Simulation summary

| formula | symmetry | method | result |
|---|---|---|---|
| Mg3CdZn2Se6 | P1 | vdW-DF2 | enthalpy of formation -1.07 eV/atom |
| BeMg2O3 | Imm2 | mBEEF | calculated electronic band gap 5.16 eV |
| Sr2GaAl | R3m | optB88-vdW | elastic stiffness coefficient c33 40.80 GPa; elastic stiffness coefficient c44 7.39 GPa; Poisson's ratio ν_H in the Hill approximation 0.252; speed of sound (longitudinal, polycrystalline) 3.798 km/s; polycrystalline transverse sound velocity 2.188 km/s; θ_D from the mean sound velocity 220.8 K |
| ZrTiAs2O | C2/m | HSE | enthalpy of formation -1.56 eV/atom |